HfZrO4 (Pc), Cr on Hf's site, polar orthorhombic phase, Hf and Zr in alternate (001) planes, charge -2, spin 2, about C1 symmetry, nucleus: Zr with 7 O at 2.05 to 2.24 Å, 3.39 Å from the atom with the most spin | PBEsol on HSE06 geometries (remark: not checked against measurements) | CQ(⁹¹Zr) -20.8 MHz
m-zirconia, silicon atom occupying a zirconium lattice site adjacent to a nitrogen atom occupying an oxygen lattice site (SiZr–NO), charge +2, spin 1/2, on the O site with 3 Zr at a mean 2.09 Å, about C1 symmetry, nucleus: Zr with 6 O at 2.05 to 2.28 Å and 1 N at 2.24 Å, 2.24 Å from the atom with the most spin | HSE06 | CQ(⁹¹Zr) 29.3 MHz | asymmetry parameter of the electric-field-gradient (EFG) tensor 0.76 | Voronoi spin population of the atom -0.010 electrons | atomic s spin population ρs (PAW sphere) -0.002 electrons | site-projected net spin of p character (PAW sphere) -0.001 electrons | integrated d spin density inside the atomic PAW sphere -0.008 electrons
zircon (ZrSiO4), oxygen vacancy adjacent to a fluorine atom occupying an oxygen lattice site (VO–FO), charge 0, spin 1/2, about Cs symmetry, nucleus: Zr with 7 O at 2.10 to 2.29 Å, 3.01 Å from the atom with the most spin | PBEsol on HSE06 geometries (remark: not checked against measurements; this charge is never the stable one) | CQ(⁹¹Zr) -29.2 MHz